[r2SCAN] CsF4KRb2 (Imm2, no. 44): enthalpy of formation = -2.78 eV/atom
[PBEsol] ordered Cs0.25Rb0.75Cl2 (Cm, no. 8) (remark: doubtful): directional harmonic mean hole mass ⟨1/m_h*⟩⁻¹ = 1.321 m₀
[r2SCAN] CoMn2Sn (F-43m, no. 216), +1% (111) biaxial strain: V/N = 15.1 Å³ per atom
[vdW-DF2] Cs2K2Li3NaTe4 (Fmm2, no. 42): V/N = 36.6 Å³ per atom
[EV93] AcAg2ScSe4 (P2/m, no. 10): average ε_∞ = 8.771, direction-averaged n(0) = 2.962
[PET-OMAD-S (machine-learned potential)] CuS2Sc (P-421m, no. 113): enthalpy of formation = -1.33 eV/atom
[r2SCAN0] ordered Hg0.5Zn0.5Se (P3m1, no. 156): theoretical E_g = 1.42 eV
[r2SCAN] Al2As3In2N (Amm2, no. 38): V/N = 21.8 Å³ per atom
[PBEsol] AlInSTe (Pm, no. 6), -1% (001) biaxial strain: E_strained − E_unstrained = 0.775 meV per atom, average in-plane stress (σ_xx + σ_yy)/2 (tensile > 0) = -0.489 GPa
[r2SCAN] CoRh2Zn (P4/mmm, no. 123): near-Fermi-level density of states (DOS, window half-width ≈ 0.2 eV) = 0.469 states/eV per atom, mean carrier speed at the Fermi energy = 4.693 10⁵ m/s, electron spin polarization in an energy window around E_F = -53.26 %, shear modulus (VRH average) = 90.55 GPa, Hill-averaged Young's modulus = 237.4 GPa, maximum spin magnetic moment on a single atom = 2.397 μ_B
[TASK] F2N2SiSr2 (P-3m1, no. 164): electron band mass = 0.82 m₀
[rVV10] AlInS6Si2 (Cm, no. 8), uniaxially strained by +2.4% along [100], zero transverse strain: wavenumber of the lowest-lying optical phonon at the Brillouin zone centre (negative if imaginary) = 57.28 cm-1
[PET-OMat-S (machine-learned potential)] GaSrZn (P63/mmc, no. 194): wavenumber of the lowest-lying optical phonon at the Brillouin zone centre (negative if imaginary) = 59.15 cm-1
[PBEsol] NaCd2InSe3S (Cm) (remark: doubtful): average ε_∞ = 6.339, direction-averaged n(0) = 2.518
[WC] AgAl2IO3 (Cm, no. 8): theoretical E_g = 0.00 eV
[r2SCAN] Sc2PtO2 (I4/mmm): enthalpy of formation = -2.72 eV/atom